According to DFT-HSE06, double perovskite NaBa₂O₆I has a formation energy of -1.90 eV/atom. At the N12 level, HfPt₄S₄Se₆ in C2/m, no. 12 (remark: doubtful: it includes the strain energy of another functional's geometry) shows a formation energy of -0.53 eV/atom. At the MS-B86bl level, WReS₂Se₂ in Cm, no. 8 (remark: doubtful: it includes the strain energy of another functional's geometry) shows a formation energy of -0.31 eV/atom. According to DFT-PBEsol, Pb₄SnSeTe₄ in I4mm, no. 107 has a formation energy of -0.38 eV/atom. According to DFT-PBEsol, BaSrAg₆In intermetallic in P3m1, no. 156 has a formation energy of -0.19 eV/atom. At the rev-vdW-DF2 level, Rb₂PdF₆ (rubidium palladium fluoride) in Fm3̄m, no. 225 (remark: doubtful: it includes the strain energy of another functional's geometry) shows a formation energy of -2.19 eV/atom. According to DFT-r2SCAN, AgGaTeSe in I2₁2₁2₁, no. 24 has a formation energy of -0.40 eV/atom. According to DFT-r2SCAN, Ba3Sr3SnGeO2 in R-3m has a formation energy of -1.59 eV/atom. According to DFT-r2SCAN, SrPtZn intermetallic in P6̄m2, no. 187 has a formation energy of -0.77 eV/atom. According to r2SCAN-L, MgAlScCd in I4/mmm has a formation energy of -0.19 eV/atom. At the vdW-DF-C09 level, Rh5Cu in C2/m (remark: doubtful: it includes the strain energy of another functional's geometry) shows a formation energy of 0.07 eV/atom. According to rSCAN, TiV₂SnO (titanium vanadium tin oxide) in Cmcm, no. 63 (remark: doubtful: it includes the strain energy of another functional's geometry) has a formation energy of -0.98 eV/atom. According to DFT (LDA), InGaAs2 in I-42m (remark: doubtful: it includes the strain energy of another functional's geometry) has a formation energy of -0.24 eV/atom. According to DFT-PBEsol, Rb₄K₄Ag₄As₃P in Cm, no. 8 has a formation energy of -0.35 eV/atom. At the DFT-r2SCAN level, SnCSi₈ in Cm, no. 8 shows a formation energy of 0.19 eV/atom. At the DFT-PBEsol level, Sr₄IrPd intermetallic in C2/c, no. 15 shows a formation energy of -0.24 eV/atom. At the r2SCAN+rVV10 level, CoNi intermetallic in R3̄m, no. 166 (remark: doubtful: it includes the strain energy of another functional's geometry) shows a formation energy of 0.00 eV/atom. At the PET-OMat-S (machine-learned potential) level, CuIn₅ intermetallic in I4/mcm, no. 140 shows a formation energy of 0.04 eV/atom. At the PET-MAD-S 1.6 (machine-learned potential) level, AuIn₈ intermetallic in I4/mmm, no. 139 shows a formation energy of -0.01 eV/atom. According to DFT-r2SCAN, PtPd2In in P4/mmm has a formation energy of -0.46 eV/atom. According to MACE-MPA-0 (machine-learned potential), NbRu₄CuAl₄ intermetallic in Amm2, no. 38 has a formation energy of -0.57 eV/atom. At the MS-B86bl level, V₆RhNi intermetallic in Pm3̄, no. 200 shows a formation energy of -0.27 eV/atom. According to r2SCAN+SOC, Y₅Au₄Al intermetallic in P4/mmm, no. 123 (remark: doubtful: it includes the strain energy of another functional's geometry) has a formation energy of -0.86 eV/atom. According to mBEEF, Y₂CuGa intermetallic in Fm3̄m, no. 225 (remark: doubtful: it includes the strain energy of another functional's geometry) has a formation energy of -0.49 eV/atom.